First-principles data

Within HSE06+D3(BJ), GaBNAs [P-6m2, #187] is found to have a calculated band gap of 0.5 eV.